Computed values

crystal  symmetry  case  functional  remark  activation energy for V-vacancy-mediated diffusion at equilibrium under V-rich conditions, referenced to the most stable site [eV]  equilibrium activation energy for diffusion by the V vacancy mechanism, relative to its most stable site (N-rich limit) [eV]
VN  P-6m2, No. 187  Mn solute, chemical-potential range limited by precipitation of the pure elements or by vacancies forming spontaneously, without other compounds as competing phases  optB86b-vdW on r2SCAN geometries  the same calculation in r2SCAN missed its lab check  7.11  4.38